At the PBEsol level, Br₃Cl₃Cs₂Pb₂ [Pmmm] (uniaxial strain ε = +1.6% along [010]) shows a lattice constant a of 5.579 Å, a lattice parameter b of 5.989 Å, a c-axis length of 11.49 Å, a theoretical density of 4.439 g/cm3, a mean nearest-neighbour distance of 3.089 Å and a distance from chlorine to the closest atom in its first coordination shell of 2.786 Å.